DFT results

## As6 B1 Ga3 In2 (No. 25)
PBEsol results
shear modulus (Hill average): 37.25 GPa
Young's modulus (Hill average): 94.76 GPa
Poisson's ratio (Hill average): 0.272
Vickers hardness (empirical estimate): 5.624 GPa
longitudinal speed of sound in a polycrystal: 4.657 km/s
transverse speed of sound in a polycrystal: 2.606 km/s